According to DFT (LDA), Sc2GeTe [R-3m] has a density of states within about 0.4 eV of the Fermi level of 0.256 states/eV per atom.

According to PBEsol+SOC, FeNiZn4Cd2 [P4/mmm] has a density of states within about 0.4 eV of the Fermi level of 0.498 states/eV per atom, a largest spin moment on one atom of 2.219 μB and a largest orbital moment on one atom, in size of 0.086 μB.